HSE predicts that ZnO (wurtzite), Hf content 2.08% of cation sites, compensating cation vacancies 2.08% of cation sites (stress-free, one quasi-random Zn46HfO48 cell) (remark: not checked against measurements) has a lattice constant a of 3.263 Å and a lattice constant c of 5.212 Å.